- S1 Te1 Zn2 (space group I-42d): r²SCANh theoretical Eg 2.59 eV [experiment: ZnS0.5Te0.5 (alloy): band gap 2.36 eV]
- H4 Pt1 Sr1 (space group I4/mcm): r²SCAN+rVV10 total magnetic moment per atom 0.00 μB per atom